YCu2Te3 (No. 12), element: Cu
functional: r2SCAN+rVV10, harmonic
r2SCAN rms vibrational amplitude of Cu per Cartesian direction at 298 K: 0.126 Å